{"compound": "the reaction Ir(cod)(Cp)* + O* → Ir(cod)* + cyclo[CH(O)CHCHCHCH]* on Ir(211)", "system": "cod: 1,5-cyclooctadiene", "method": "harmonic transition-state theory on RPBE//rev-vdW-DF2", "remark": "an adsorbate's ring lies on the surface, and has nearly left its metal; the saddle is only one stage's, and another may be higher; the barrier may be far too high, as the path may not begin at the reactant's lowest pose; DFT didn't follow the whole path", "log₁₀(k1/s⁻¹), forward step, per site with θ = 1 for each adsorbed reactant, T = 200 °C": -17.5, "log₁₀(k1/s⁻¹), forward step, per site with θ = 1 for each adsorbed reactant, T = 300 °C": -12.4, "log₁₀(k1/s⁻¹), forward step, per site with θ = 1 for each adsorbed reactant, T = 400 °C": -8.8}
{"compound": "surface reaction TiF2* + H* → TiF* + HF* on an Si/Ti-terminated C54-TiSi2(131) slab in the a < b < c axis setting", "method": "harmonic transition-state theory on RPBE//rev-vdW-DF2", "log₁₀(k1/s⁻¹), forward step, per site with θ = 1 for each adsorbed reactant, T = 200 °C": -14.1, "log₁₀(k1/s⁻¹), forward step, per site with θ = 1 for each adsorbed reactant, T = 300 °C": -9.3, "log₁₀(k1/s⁻¹), forward step, per site with θ = 1 for each adsorbed reactant, T = 400 °C": -5.9, "log10 kb (s⁻¹ per site, unit coverages) at 300 °C": 9.7}
{"compound": "the reaction MoF6* + H* → MoF5* + HF* on Si-terminated tetragonal MoSi2(112) precovered with 7.3 H per nm²", "system": "1.24 nm² cell", "method": "harmonic transition-state theory on RPBE//rev-vdW-DF2", "remark": "the layer rearranges into a higher form than its reference, and a lower one may exist; a ligand has nearly left the adsorbed molecule; a lower path, on which other bonds change too, may exist; may be too fast, as any rise to the separated fragments isn't counted", "log₁₀(k1/s⁻¹), forward step, per site with θ = 1 for each adsorbed reactant, T = 200 °C": -10.7, "log₁₀(k1/s⁻¹), forward step, per site with θ = 1 for each adsorbed reactant, T = 300 °C": -6.4, "log₁₀(k1/s⁻¹), forward step, per site with θ = 1 for each adsorbed reactant, T = 400 °C": -3.3}
{"compound": "CH3CH2OH* dissociation to CH3CHOH* and H* on the Mo(110) surface with 2.3 preadsorbed EtCp ligands per nm²", "system": "1.75 nm² cell", "method": "harmonic transition-state theory on r2SCAN+rVV10//rev-vdW-DF2", "remark": "the same calculation in rev-vdW-DF2 missed its lab check on clean surfaces' barriers", "log10 kf(200 °C) in s⁻¹": 4.3, "log10 kf(300 °C) in s⁻¹": 5.5, "log10 kf(400 °C) in s⁻¹": 6.4, "log10 kb (s⁻¹ per site, unit coverages) at 300 °C": -0.3, "log10 of the reactive sticking coefficient at 300 °C, neglecting site blocking by the layer": -5.9}
{"compound": "reaction Hf(N(CH3)2)(NH2)(Cp)* → Hf(HN(CH3)2)Cp(NH)* on Hf/N-terminated HfN(100)", "method": "harmonic transition-state theory on optB88-vdW//rev-vdW-DF2", "remark": "the same calculation in rev-vdW-DF2 missed its lab check on barriers", "log10 kf(200 °C) in s⁻¹": -7.8, "log10 kf(300 °C) in s⁻¹": -4.1, "log10 kf(400 °C) in s⁻¹": -1.5, "lg(k_rev/s⁻¹) at 300 °C": 7.6}
{"compound": "reaction Ru(C2H5)Cp(CO)2* → RuCp(CO)2* + C2H5* on Ru(0001) precovered with 7.5 CO per nm²", "system": "1.59 nm² cell", "method": "harmonic transition-state theory on optB88-vdW//rev-vdW-DF2", "remark": "the same calculation in rev-vdW-DF2 missed its lab check on clean surfaces' barriers; may be too fast, as any rise to the separated fragments isn't counted", "log10 kf(200 °C) in s⁻¹": 7.1, "log10 kf(300 °C) in s⁻¹": 8.0, "log10 kf(400 °C) in s⁻¹": 8.7, "log10 of the reactive sticking coefficient at 300 °C, neglecting site blocking by the layer": 0.0}
{"compound": "conversion of the ring species cyclo[CH2CH2CH2CHCH]* to cyclo[CH2CH2CHCHCH]* with release of H* onto Al/Ru-terminated RuAl(110)", "method": "harmonic transition-state theory on r2SCAN+rVV10//rev-vdW-DF2", "remark": "the same calculation in rev-vdW-DF2 missed its lab check on barriers; the slab's lower magnetic state isn't used", "log10 kf(200 °C) in s⁻¹": 11.2, "log10 kf(300 °C) in s⁻¹": 11.5, "log10 kf(400 °C) in s⁻¹": 11.8, "log10 kb (s⁻¹ per site, unit coverages) at 300 °C": 6.9, "log10 of the reaction probability per incident gas molecule at 300 °C": 0.0}
{"compound": "reaction Zr(CH3CH(CH2)CH3)Cp2Cl* + H* → ZrCp2Cl* + CH3CH(CH3)CH3* on Al-terminated D023-ZrAl3(110)", "method": "harmonic transition-state theory on rev-vdW-DF2", "remark": "this method missed its lab check on barriers; the saddle is only one stage's, and another may be higher; DFT didn't follow the whole path", "log₁₀(k1/s⁻¹), forward step, per site with θ = 1 for each adsorbed reactant, T = 200 °C": -0.7, "log₁₀(k1/s⁻¹), forward step, per site with θ = 1 for each adsorbed reactant, T = 300 °C": 1.7, "log₁₀(k1/s⁻¹), forward step, per site with θ = 1 for each adsorbed reactant, T = 400 °C": 3.4, "log10 kb (s⁻¹ per site, unit coverages) at 300 °C": -7.3}
{"compound": "reaction Ni(CH2CHCH2)(Cp)* → Ni(CH2CHCH2)* + (Cp)* on Si-terminated NiSi2(111) precovered with 7.8 Cl per nm²", "system": "1.15 nm² cell", "method": "harmonic transition-state theory on optB88-vdW//rev-vdW-DF2", "remark": "the same calculation in rev-vdW-DF2 missed its lab check on clean surfaces' barriers; the surface itself rearranges; the layer rearranges into a higher form than its reference, and a lower one may exist; DFT didn't follow the whole path; may be too fast, as any rise to the separated fragments isn't counted", "log10 kf(200 °C) in s⁻¹": -15.6, "log10 kf(300 °C) in s⁻¹": -10.8, "log10 kf(400 °C) in s⁻¹": -7.4, "log10 of the reactive sticking coefficient at 300 °C, neglecting site blocking by the layer": -20.8}
{"compound": "NiSi(010) surface step SiF2I2(ad) → SiFI2(ad) + F(ad) (Ni/Si-terminated, cell edges b < a < c)", "method": "harmonic transition-state theory on rev-vdW-DF2", "remark": "this method missed its lab check on barriers; the path may rise further; only an estimate, as no saddle converged", "log10 kf(200 °C) in s⁻¹": 10.2, "log10 kf(300 °C) in s⁻¹": 10.5, "log10 kf(400 °C) in s⁻¹": 10.8, "log10 kb (s⁻¹ per site, unit coverages) at 300 °C": -0.6, "log10 of the reaction probability per incident gas molecule at 300 °C": -1.2}
{"compound": "reaction Rh(acac)(cod)* → Rh(acac)* + cod* on Rh(111) precovered with 0.6 acac per nm²", "system": "1.57 nm² cell, acac: acetylacetonate, cod: 1,5-cyclooctadiene", "method": "harmonic transition-state theory on rev-vdW-DF2", "remark": "this method missed its lab check on clean surfaces' barriers; DFT didn't follow the whole path; may be too fast, as any rise to the separated fragments isn't counted", "log10 kf(200 °C) in s⁻¹": -4.4, "log10 kf(300 °C) in s⁻¹": -1.0, "log10 kf(400 °C) in s⁻¹": 1.4, "log10 of the reactive sticking coefficient at 300 °C, neglecting site blocking by the layer": 0.0}
{"compound": "the reaction NH3* → NH2* + H* on Si-terminated Mo5Si3(110)", "method": "harmonic transition-state theory on r2SCAN+rVV10//rev-vdW-DF2", "remark": "the same calculation in rev-vdW-DF2 missed its lab check on barriers", "log10 kf(200 °C) in s⁻¹": 3.7, "log10 kf(300 °C) in s⁻¹": 5.1, "log10 kf(400 °C) in s⁻¹": 6.2, "log10 kb (s⁻¹ per site, unit coverages) at 300 °C": -2.6, "log10 of the reaction probability per incident gas molecule at 300 °C": -2.3}
{"compound": "the reaction Ni(NO)* → Ni* + NO* on Al-terminated NiAl(100)", "method": "harmonic transition-state theory on rev-vdW-DF2", "remark": "this method missed its lab check on barriers", "log10 kf(200 °C) in s⁻¹": 3.2, "log10 kf(300 °C) in s⁻¹": 4.9, "log10 kf(400 °C) in s⁻¹": 6.0, "log10 kb (s⁻¹ per site, unit coverages) at 300 °C": -5.6}
{"compound": "SiH2I2* → SiH2I* + I* over Si-terminated Mo3Si(110) in the presence of 3.7 PF3 per nm²", "system": "1.35 nm² cell", "method": "harmonic transition-state theory on RPBE//rev-vdW-DF2", "remark": "the layer rearranges into a higher form than its reference, and a lower one may exist; only an estimate, as no saddle converged; the reactant is unbound in this method, so this means little", "log10 kf(200 °C) in s⁻¹": 11.6, "log10 kf(300 °C) in s⁻¹": 11.8, "log10 kf(400 °C) in s⁻¹": 11.8}
{"compound": "Si3H8* → SiH3SiH2* + SiH3* on F-precovered, Si-terminated TaSi2(10-12) (15.7 F/nm²)", "system": "1.53 nm² cell", "method": "harmonic transition-state theory on RPBE//rev-vdW-DF2", "remark": "the surface itself rearranges; the layer rearranges into a lower form than its reference; an adsorbed state may be short-lived; it may split as it lands; the layer has a lower arrangement that the search missed; counts from the reactant's rearranged layer; the search may have missed a lower arrangement of the layer; may include a further rebuilding of the surface; no saddle, and the path may rise further; the reactant is unbound in this method, so this means little", "log10 kf(200 °C) in s⁻¹": -8.9, "log10 kf(300 °C) in s⁻¹": -4.8, "log10 kf(400 °C) in s⁻¹": -1.9}
{"compound": "reaction Hf(CH3O)(MeCp)2* → Hf(MeCp)2* + CH3O* on Si-terminated HfSi(210) (axes b < c < a)", "method": "harmonic transition-state theory on RPBE//rev-vdW-DF2", "log10 kf(200 °C) in s⁻¹": 1.8, "log10 kf(300 °C) in s⁻¹": 3.8, "log10 kf(400 °C) in s⁻¹": 5.2, "log10 kb (s⁻¹ per site, unit coverages) at 300 °C": 9.4}